Simulation summary

CH3C(O)2CHC(C)O* dissociation into CH3C(CH)(O)O* and CCO* on Ru(10-11)
functional: optB88-vdW//rev-vdW-DF2
remark: not checked against measurements
reaction energy with each species adsorbed separately: -0.14 eV

surface reaction CCCCHO* + O* ⟶ CCCCO* + OH* on the Mo(110) slab
functional: optB88-vdW//rev-vdW-DF2
remark: not checked against measurements
reaction energy with each species adsorbed separately: 1.52 eV